orthorhombic (Pca2_1) Hf0.5Zr0.5O2(001) ferroelectric capacitor with Ti-terminated TiN(111) electrodes at zero bias, 8 cation planes thick, ordered alloy, rock-salt TiN strained to fit the film, abrupt single-domain model, polarization counted from cubic fluorite, with La in place of all the outermost cations and 1/2 O removed for each outermost cation at its top interface
functional: spin-polarized r2SCAN+rVV10 on geometries relaxed without spin
remark: not checked against measurements
energy difference between the polarities (polarized up minus down): -0.30 J/m²